Calculated properties

r²SCAN+rVV10 predicts that a hexagonal Tl(101̄0)/cubic Pt(100) junction has an interfacial work of separation of 2.94 J/m², a d_min (film–substrate) of 2.75 Å and a work function of Tl minus that of Pt of -2.26 eV.

r²SCAN+rVV10 predicts that Fd-3m ScNi2(111) on F-43m ZnTe(110) (remark: this method failed a lab check: work of separation) has an interfacial work of separation of 1.96 J/m².

r²SCAN+rVV10 predicts that P21/c La2Si2O7(011) on Fm-3m MgSe(100) has an interfacial work of separation of 0.818 J/m², a d_min (film–substrate) of 2.05 Å and an interfacial dipole shift of -3.20 eV.

r²SCAN+rVV10 gives a cubic Al(110)/cubic Co₂MnGa(110) junction an interfacial work of separation of 3.58 J/m², a d_min (film–substrate) of 2.37 Å and a work function of Al minus that of Co₂MnGa of -0.547 eV.

r²SCAN+rVV10 predicts that In(101) on LaScO3(100) (orthorhombic perovskite structure) (remark: this method failed a lab check: a work of adhesion's change between two substrates) has an interfacial work of separation of 0.830 J/m², a work of adhesion (limited to the metal's work of cohesion) of 0.833 J/m² and a Young–Dupré contact angle of 52.2 °.

r²SCAN+rVV10 gives Fm-3m PrN(100) on P42/mnm SnO2(100) an interfacial work of separation of 1.02 J/m², a d_min (film–substrate) of 2.44 Å and an interfacial dipole shift of -2.80 eV.

r²SCAN+rVV10 gives Fd-3m Lu2Sn2O7(110) on Ama2 Sr2SnS4(010), fit 2 an interfacial work of separation of 0.955 J/m², a d_min (film–substrate) of 2.38 Å and an interfacial dipole shift of 0.712 eV.

r²SCAN+rVV10 gives a tetragonal Sn(110)/trigonal Ta₂C(0001) junction, lattice match 2 an interfacial work of separation of 3.24 J/m², a d_min (film–substrate) of 2.86 Å and a work function of Sn minus that of Ta₂C of -0.555 eV.